Calculations on an In atom (bonded to 3 Cl, and to O of the surface) of intact adsorbed InCl3 on (2×1)-reconstructed Si(100) surface with one Si–OH and one Si–H per dimer, all Si–OH on the same side of the row (areal coverage of 0.85 per square nanometer) with PBEsol ΔSCF on r2SCAN+rVV10 geometries (remark: not checked against measurements; the surface is metastable, as it has a lower form; less sure, as electrons probably drifted into a level that the hole pulls down) yield a core-level In 3d5/2 binding-energy shift (relative to In bonded to 3 Cl in gaseous InCl3) of -2.89 eV.
Calculations on a surface In atom (bonded to 3 As, and to N of the adsorbate; 0.2 Å below the adsorbate-free surface's top heavy atom) beside the adsorbed product of the step Hf(NMe2)4 → Hf(NMe2)3* + NMe2* on clean InAs(110) slab (areal coverage of 0.64 per square nanometer) with PBEsol ΔSCF on r2SCAN+rVV10 geometries (remark: its lab check passed, but had no case like this; the product may have lower forms) yield a core-level In 3d5/2 binding-energy shift (relative to the substrate's own line) of -0.33 eV.
With PBEsol ΔSCF on r2SCAN+rVV10 geometries, we obtain for a surface In atom (bonded to 4 O, and to Cl of the adsorbate; 0.9 Å below the adsorbate-free surface's top heavy atom) beside reacted TaCl5 (split into Cl4Ta (on In and O) and Cl (on In)) on bare bixbyite In2O3(111) (coverage 0.56 per nm²) (remark: its lab check passed, but had no case like this; other products may be lower) a core-level In 3d5/2 binding-energy shift (relative to the substrate's own line) of 0.44 eV.
With HSE06 ΔSCF on r2SCAN+rVV10 geometries, we obtain for a surface In atom (bonded to 3 P, and to O of the adsorbate; 0.4 Å below the adsorbate-free surface's top heavy atom) beside reacted H2O2 (split into O (on P) and H2O (on In)) on clean InP(110) slab (areal coverage of 0.68 per square nanometer) (remark: its lab check passed, but had no case like this; other products may be lower) a core-level In 3d5/2 binding-energy shift (relative to the substrate's own line) of -0.02 eV.
With r2SCAN ΔSCF on r2SCAN+rVV10 geometries, we obtain for an In atom (in CH3In; bonded to C, and to Si and Ge of the surface) of reacted InMe3 (split into CH3In (on Ge and Si), CH3 (on Ge) and CH3 (on Si)) on bare Si0.5Ge0.5(100), with buckled dimers (p(2×2)) (coverage 0.82 per nm²) (remark: not checked against measurements; one random arrangement of the alloy; other products may be lower) a core-level In 3d5/2 binding-energy shift (relative to In bonded to 3 C in gaseous InMe3) of -1.16 eV, an initial-state part of the In 3d5/2 shift (relative to In bonded to 3 C in gaseous InMe3) of 1.52 eV and a final-state (screening) part of the In 3d5/2 shift (relative to In bonded to 3 C in gaseous InMe3) of -2.68 eV.
Calculations on an In atom (in C2H6In; bonded to 2 C, and to 4 W of the surface) of the adsorbed product of the step InMe3 → InMe2* + Me* on W(110) (clean surface) (areal coverage of 0.88 per square nanometer) with RPBE ΔSCF on r2SCAN+rVV10 geometries (remark: not checked against measurements; the product may have lower forms) yield a core-level In 3d5/2 binding-energy shift (relative to In bonded to 3 C in gaseous InMe3, after adding the adsorbate-free surface's work function) of -2.24 eV.